Pa2N3Te (P4/nmm, No. 129) was studied in DFT-r2SCAN, where its formation energy equals -1.71 eV/atom.